## La2Co2Cd (P4/mbm)
PBE results
energy of formation: -0.1 eV per atom

## scandium tantalum oxide ScTaO₄ (Pc)
PBE results
remark: doubtful: it includes the strain energy of another functional's geometry
energy of formation: -3.2 eV per atom

## yttrium scandium nitride Y₂Sc₅N₇ (R3̄m)
WC results
remark: doubtful: it includes the strain energy of another functional's geometry
energy of formation: -2.2 eV per atom

## ordered Sn₀.₃₇₅Ge₀.₆₂₅ (P4̄3m)
MACE-MPA-0 (machine-learned potential) results
energy of formation: 0.0 eV per atom

## Ag-Ga-Sn compound Ag₂GaSn (P6̄m2)
PBE results
energy of formation: 0.1 eV per atom

## GeSi5N8 (Pm)
PBE results
remark: doubtful: it includes the strain energy of another functional's geometry
energy of formation: -0.9 eV per atom

## Ga₂NP (P6̄m2)
PET-OMAD-S+D3(BJ) (machine-learned potential) results
remark: doubtful: it relaxed to a cell whose proportions differ from the given one's by over 8%
energy of formation: 0.3 eV per atom

## strontium ruthenium niobium oxide Sr₂RuNbO₆ (I4/m)
PBEsol results
energy of formation: -2.7 eV per atom

## VPt2Se6 (P-3m1)
PBEsol results
remark: doubtful: it includes the strain energy of another functional's geometry
energy of formation: -0.5 eV per atom

## Er3V9Pd2 (Immm)
PBE results
energy of formation: 0.2 eV per atom

## Rb₄HCl₃ (P4/mmm)
PBEsol results
energy of formation: -1.5 eV per atom

## europium iron boride Eu₂Fe₁₇B₃ (R3̄m)
PBE+U results
energy of formation: 0.1 eV per atom

## InGaAsP (Cm)
vdW-DF-C09 results
energy of formation: -0.2 eV per atom

## cadmium indium gallium selenide CdInGaSe₄ (P222)
r2SCAN results
energy of formation: -0.7 eV per atom

## NbTiO4 (Pc)
PBEsol results
energy of formation: -2.9 eV per atom

## ordered Sn₀.₁₂₅Si₀.₃₇₅Ge₀.₅ (I4̄2m)
LDA results
remark: doubtful: it includes the strain energy of another functional's geometry
energy of formation: 0.1 eV per atom

## zirconium tin sulfide ZrSnS₄ (P4̄m2)
PET-MAD-S 1.6 (machine-learned potential) results
energy of formation: -0.9 eV per atom

## TiPS₃ (R3̄)
PBE+D3(BJ) results
energy of formation: -0.8 eV per atom

## Na4CoSn2 (C2/m)
PBE results
energy of formation: 0.1 eV per atom

## ZnSiN₂ (R3m)
PBEsol+D3 results
energy of formation: -0.9 eV per atom

## cobalt nickel tantalum silicide CoNiTaSi (P4mm)
LDA results
energy of formation: -0.3 eV per atom

## hafnium niobium nitride HfNb₅N₆ (Cmmm)
PBEsol results
remark: doubtful: it includes the strain energy of another functional's geometry
energy of formation: -1.3 eV per atom

## WMoP₂I₂ (P6̄m2)
rev-vdW-DF2 results
energy of formation: 0.2 eV per atom

## CaZnAsI (Pmm2)
PBE results
energy of formation: -0.8 eV per atom